First-principles data

With ωB97M-V//PBE0-D3(BJ), we obtain for the gas-phase reaction Mn(SiH3)(CO)5 → Mn(SiH3)(CO)4 + CO (remark: this method missed its lab check) a Gibbs free energy of reaction at 700 K and 1 bar of 54 kJ mol⁻¹.
Calculations on the gas-phase reaction TiEt(OMe)3 → Ti(OMe)3 + Et with ωB97M-V//PBE0-D3(BJ) yield a Gibbs free energy of reaction at 700 K and 1 bar of 74 kJ mol⁻¹.